Calculated properties

Pb3STe2 (P-3m1) by DFT-r2SCAN → C33 67.22 GPa, C44 42.32 GPa, VRH Poisson's ratio 0.256, v_L (polycrystal) 3.236 km s⁻¹, S-wave velocity of the polycrystalline material 1.853 km s⁻¹, Debye temperature Θ_D from the average sound velocity 193.2 K
GeHfN2 (R-3m) by DFT-PBE → C33 329.0 GPa, C44 71.59 GPa, VRH Poisson's ratio 0.246, v_L (polycrystal) 5.673 km s⁻¹, S-wave velocity of the polycrystalline material 3.293 km s⁻¹, Debye temperature Θ_D from the average sound velocity 463.2 K
ordered Ga0.5Al0.5Sb (P3m1) by DFT (LDA) → C33 121.4 GPa, C44 25.67 GPa
wurtzite InP by DFT-PBEsol → C33 130.5 GPa, C44 26.34 GPa